Calculated properties

| compound | case | functional | net spin on all the Al atoms [electrons] | net spin on all the O atoms [electrons] | net spin on all the Ru atoms [electrons] |
|---|---|---|---|---|---|
| alpha-aluminum(III) oxide | ruthenium at an interstitial site, charge state +3, total spin 1/2, approximate point group C1 | DD-PBE0 on HSE06 geometries | 0.01 | 0.17 | 0.82 |